[DFT (PBE)] CsLaAl2Ge2 in Pmm2: E_f = -0.19 eV atom⁻¹